Simulation summary

RPBE + defect scattering theory run on NiSi in Pnma (remark: not checked against measurements; this defect holds the excess only above a site fraction of about 5e-08 at 400 °C) finished: residual resistivity per at.% excess Ni in the dilute limit, with Ni_Si antisite defects = 10.2 μΩ-cm